Simulation summary

HSE06-D3(BJ)//r2SCAN+rVV10 gives the etch step (*O)3SiF + H(g) → (*O)2SiHF + *O• (H• breaking the Si-O back bond, from the Si side) on α-cristobalite SiO2(101) with 4.9 F per nm² (1.63 nm² cell) (remark: the saddle may be that of another motion) a calculated electronic gap of the thin slab model at the TS geometry, counting surface states of 3.35 eV.
HSE06 on r2SCAN geometries gives an In atom (bonded to 5 O at 2.08 to 2.17 Å) (the higher in coupling of 2 such) in amorphous oxide with a metal composition of In:Ga:Zn = 4:1:1 (defect-free quenched configuration #2) (remark: such values missed their lab check, which had only other elements; a learned potential made the glass) a ¹¹⁵In C_Q of 281 MHz.
ωB97X-D3(BJ) gives the product complex of the gas-phase ligand exchange Rh(Me-amd)(CO)2 + AlH3 → RhH(CO)2 + AlH2(Me-amd) (singlet; Me-amd: N,N'-dimethylacetamidinate) a r(Rh–N) of the scissile bond of 3.63 Å, a Mayer bond order for the rhodium–nitrogen bond that undergoes cleavage in the reaction of 0.00, a r(Al–H) of the scissile bond of 1.88 Å, a Mayer bond order for the aluminum–hydrogen bond that undergoes cleavage in the reaction of 0.35, a Rh-H bond distance (bond that forms during the reaction) of 1.66 Å and a Mayer bond order of the Rh–H bond formed in the reaction of 0.55.
DFT (PBEsol) gives TiO2 in the rutile structure with Ti partially replaced by La and Ta (1 and 1, respectively, in 16 formula units) (stress-free P1 phase, most stable arrangement tested, ideal rutile frame with a ≤ b, single-domain state at fixed strain and 0 K) (remark: the same calculation in r2SCAN+rVV10 missed its lab check; the rutile cell is partly reconstructed; the rutile cell can't hold a distortion that may lower it; the cell is polar, so this may be a frozen ferroelectric's response; undoped rutile TiO2 comes out much too soft) a lowest principal static dielectric constant of 56.5, a middle eigenvalue of the static dielectric tensor of 174 and an ε_static (largest eigenvalue) of 201.
ωB97X-D3(BJ) gives gaseous InCl2(StBu)⁻ (doublet, anion of: (tert-butanethiolato)dichloroindium) a zero-point energy of 3.428 eV.
DFT (r2SCAN) gives an O atom (neighbours In at 2.12 Å (which has 5 O), In at 2.13 Å (3 O), Zn at 2.19 Å (5 O), In at 2.23 Å (6 O); 2.92 Å from the defect) at an O vacancy holding one H (charge 0; as H on metal; the missing O was bonded to 3 In; nearest metals In at 1.7 Å, Zn at 2.4 Å, In at 2.5 Å, Zn at 2.5 Å and Zn at 3.2 Å) in non-crystalline In-Zn oxide of metal composition In:Zn = 2:1 (remark: not checked against measurements; a learned potential made the glass; the structure isn't a minimum in HSE06; it may ionize in a larger cell; this form is never the stable one in HSE06) a contact hyperfine parameter for O-17 of -23.6 MHz, a principal ¹⁷O HFCC (smallest in magnitude) of -16.2 MHz, a ¹⁷O hyperfine principal value (intermediate in magnitude) of -16.4 MHz and a largest-magnitude principal value of the ¹⁷O hyperfine tensor of -38.1 MHz.
PBEsol on r2SCAN geometries predicts that Ru in solid solution in TiSi2 (titanium disilicide) in Fddd, no. 70 (rich limits from the elemental reference phases or the onset of spontaneous vacancy formation, neglecting secondary compound phases) (remark: the same calculation in r2SCAN missed its lab check; this route is in doubt) has an equilibrium activation energy for diffusion by the Ti vacancy mechanism, relative to its most stable site (Ti-rich limit) of 8.05 eV and an equilibrium activation energy Q for diffusion via Ti vacancies in the Si-rich limit, measured from its lowest-energy site of 6.04 eV.
harmonic transition-state theory on rev-vdW-DF2 gives CCHCHCHC(C)CHC* → CCHC(C)CHCHCC* + H* on Ru(0001) (remark: this method missed its lab check on barriers) a log10 of the forward rate constant in s⁻¹ at 200 °C of 0.1, a log10 of the forward rate constant in s⁻¹ at 300 °C of 2.5, a log10 of the forward rate constant in s⁻¹ at 400 °C of 4.1 and a log10 of the reverse rate constant in s⁻¹ at 300 °C, per site at unit coverages of 3.5.
r2SCAN+rVV10 gives a slab model of the orthorhombic Pca21 HfO2 (100) surface (free-standing, 4 cation layers) (polar axis: c, surface substitution: one O by 2 F, substitutions per face: 2, cell area: 25 Å²) (remark: not checked against measurements) a CN_eff (cation layer 1 from the surface, two-face average) of 6.6 and a CN_eff (cation layer 2 from the surface, two-face average) of 6.9.
PBE0-D3(BJ)/SMD//B3LYP-D4 predicts that the aqueous oxidation of the Si-Si bond of SiH-Si across the dimer of a nine-atom cage cut from Si(100) and capped with H (a cluster model of silicon) by HO2⁻ (explicit solvation by 3 extra waters, 1 molar etchant, oxidation in more than one elementary step) (remark: this method missed its lab check) has an activation free energy at 25 °C (largest rise from the reactants or any earlier minimum) of 37.9 kJ/mol and a log10 k (Eyring, per bond, k in s⁻¹, 25 °C, 1 M etchant) of 6.2.
LAK ΔSCF on r2SCAN geometries gives an O atom (neighbours Ga at 1.80 Å (which has 4 O), Ga at 1.84 Å (4 O), Zn at 2.03 Å (4 O)) in amorphous InGaZnO4 of low density (4.75 g/cm³) (defect-free, quenched sample 6) (remark: not checked against measurements; a learned potential made the glass) a ΔE_B(O 1s) with respect to the pristine-film O average of 0.11 eV.
optB88-vdW//rev-vdW-DF2 predicts that the reaction Ti(N(CH3)2)* + H* → Ti* + HN(CH3)2* on Si-terminated TiSi(210) (axes b < c < a) (remark: the same calculation in rev-vdW-DF2 missed its lab check; the saddle is only one stage's, and another may be higher; DFT didn't follow the whole path) has an activation barrier with respect to the separately adsorbed reactants of 1.47 eV.
HSE06 on r2SCAN geometries predicts that a Ga atom (neighbours O at 1.86, 1.86, 1.89 and 1.98 Å; nearest metal Ga at 2.98 Å; 2.1 Å from the defect) at an O vacancy (charge +1; the missing O was bonded to 1 In and 2 Ga; nearest metals In at 2.1 Å, Ga at 2.1 Å, Ga at 2.8 Å, Ga at 3.2 Å and Ga at 3.3 Å) in amorphous oxide with a metal composition of In:Ga:Zn = 1:3:2 (remark: a learned potential made the glass; it may ionize in a larger cell; this form is never the stable one in HSE06) has an integrated s spin density within the atom's PAW sphere of 0.011 electrons, a p-projected spin density integrated over the atomic PAW sphere of 0.008 electrons and a d component of the site-projected spin magnetisation (PAW sphere) of 0.008 electrons.
ωB97X-D3(BJ) gives the product complex of the gas-phase ligand exchange Ga(CH3)3 + SiH2I2 → Ga(CH3)2I + SiH2ICH3 (singlet) a molar entropy at 298 K and 1 bar referenced to the isolated reactants of -163.0 J/(mol K), a Ga–I distance for the extra bond between the two reactants of 2.89 Å, a Ga-I MBO (additional reactant–reactant bond) of 0.30 and a Hirshfeld charge of the first reactant fragment of 0.00 e.
r2SCAN + Landauer transport gives a junction of two C11b-phase MoSi2(110) electrodes with interfacial C at an areal density of 2.8 atoms nm⁻² (sequence from the lowest layer up, close-packed atomic rows parallel to each other) (remark: this method missed its lab check on sharp joins of pure metals; an idealized interface; sensitive to the cell, as the crystal has few channels) a resistance-area product of 3.89 fΩ m², an electron reflection coefficient R (mean) of 30.5 % and a conductance per area from the Landauer formula of 0.07854 ×10¹⁵ S/m².
RPBE + Boltzmann transport with electron-phonon scattering predicts that Ba1 Pd1 in Cmcm, no. 63 (a < c < b) (remark: the same calculation in r2SCAN missed its lab check on Hall coefficients for a constant mean free path; so anisotropic that a polycrystal's value can lie far from the mean; may not be converged; the functionals disagree on the Hall coefficient's sign) has an ordinary R_H (B ∥ a, B → 0, 295 K) of 56.1 ×10⁻¹⁰ m³/C, a normal Hall coefficient at 295 K (low field along b, negative for n-type conduction) of -128 ×10⁻¹⁰ m³/C, an ordinary weak-field Hall coefficient at 295 K with the field along the c axis (negative for electron-like carriers) of -269 ×10⁻¹⁰ m³/C, a direction-averaged ordinary low-field Hall coefficient R_H at 295 K (negative for electrons) of -114 ×10⁻¹⁰ m³/C and a Hall mobility μ_H limited by electron-phonon scattering (T = 295 K, from orientationally averaged quantities) of 270 cm2/V·s.
harmonic transition-state theory on optB88-vdW//rev-vdW-DF2 gives the reaction PH2* → PH* + H* on Al-terminated RuAl(100) (remark: the same calculation in rev-vdW-DF2 missed its lab check on barriers; the saddle has no imaginary mode on a rigid slab) a log10 of the forward rate constant in s⁻¹ at 200 °C of 8.0, a log10 of the forward rate constant in s⁻¹ at 300 °C of 8.8, a log10 of the forward rate constant in s⁻¹ at 400 °C of 9.4 and a log10 of the reverse rate constant in s⁻¹ at 300 °C, per site at unit coverages of 8.8.
PBEsol on r2SCAN+rVV10 geometries predicts that (0001)-oriented wurtzite Al0.67Sc0.33N between shorted (111)-oriented aluminum electrodes (8 cation planes thick, ordered alloy with zigzag chains of the rarer cation, fcc Al strained to fit the film, abrupt single-domain model, with 1/3 N added for each outermost cation at its top interface, polarized toward the top interface) (remark: not checked against measurements; an electrode reconstructed) has a through-thickness electric field in the film (positive along P, negative against it) of 0.0 MV/cm.
transition-state theory on RPBE//r2SCAN+rVV10 gives the etch step (*Ge)SiCl3 + Cl(g) → *Ge• + SiCl4(g) (Cl• breaking the last Si-Ge back bond, from the Si side; once the site has reacted with 2 Cl2; Ge in place of two of the site's Si neighbours) on Si(100)-(2×1):Cl with one Cl on each dimer atom (surface unit cell of 1.18 nm²) (remark: r2SCAN+rVV10 missed its lab check on barriers; includes the strain of a crowded layer; semilocal DFT tends to lower or remove radicals' barriers) a log10 of the unimolecular rate constant in s⁻¹ at 25 °C, adsorbed state to transition state of 6.0 and a log10 of the unimolecular rate constant in s⁻¹ at 250 °C, adsorbed state to transition state of 8.8.
PBEsol ΔSCF on HSE06 geometries gives a Ge atom (bonded to 2 Si at 2.37 to 2.38 Å and 2 Ge at 2.40 to 2.41 Å; 7.4 Å into the Si0.5Ge0.5 from the Si0.5Ge0.5/SiO2 interface at the channel's upper face) in a stack of HfO2/SiO2 bilayer on (001)-oriented Si0.5Ge0.5 epitaxially strained to the Si lattice (remark: atoms' shifts narrowly missed their lab check; one small model of the interface; the alloy is an ordered stand-in) a Ge 2p binding energy shift relative to the average inside the Si0.5Ge0.5 layer of -0.03 eV, an initial-state contribution to the Ge 2p core-level shift relative to the mean line inside the Si0.5Ge0.5 of -0.02 eV and a Ge 2p final-state shift vs. the mean BE inside the Si0.5Ge0.5 layer of -0.01 eV.
rev-vdW-DF2//r2SCAN+rVV10 gives the reaction Mo(NtBu)2(NMe2)2 → Mo(NtBu)(NMe2)2* + NtBu* (Mo(NtBu)2(NMe2)2 = bis(tert-butylimido)bis(dimethylamido)molybdenum) at a full inhibitor layer of bis(dimethylamino)dimethylsilane (bound by SiMe2(NMe2)2 → SiC6H17N2* + ½ H2; 2.0 per nm²), less one molecule per cell, on clean Mo(110) surface (1.54 nm² surface unit cell) (remark: not checked against measurements; an unconfirmed saddle; the inhibitors move aside, over an unknown barrier) a saddle-point energy relative to the isolated reactants of -0.93 eV, an activation barrier from the adsorbed state of 0.18 eV and a TS energy on the inhibited surface relative to that on the uninhibited surface, each at its best site of 3.27 eV.
ωB97M-V//ωB97X-D3(BJ) gives the gas-phase dissociation TiCl3(OiPr)⁺ → TiCl2(OiPr) + Cl⁺ (remark: not checked against measurements; the ion is at best metastable) a D(0 K) of 6.62 eV.
ωB97M-V//ωB97X-D3(BJ) gives the gas-phase dissociation ZrCpBr3 → ZrCpBr2 + Br (remark: not checked against measurements) a bond dissociation energy (BDE) at 0 K of 3.92 eV.
DFT-LDA predicts that polar orthorhombic Hf0.5Zr0.5O2 with Sn substituting for 18.8% of the cations (mechanically free, single Hf13Zr13Sn6O64 SQS, monodomain, long axis as 1, polarization as 3, sign of P taken from the fluorite reference) (remark: not checked against measurements) has a piezoelectric modulus e33 of -2.32 C m⁻², a piezoelectric modulus e31 of -2.69 C m⁻², a piezoelectric modulus e32 of -1.90 C m⁻², a piezoelectric modulus e15 of -0.38 C m⁻² and a piezoelectric modulus e24 of 0.45 C m⁻².